Simulation summary

Task: estimate the PBE phonon scattering with HSE06-matched bands in an energy-diffusion equation result for 0.5 µm of InP, doped to 3e16 cm⁻³.
Answer: electron drift velocity at breakdown 0.538 10⁷ cm/s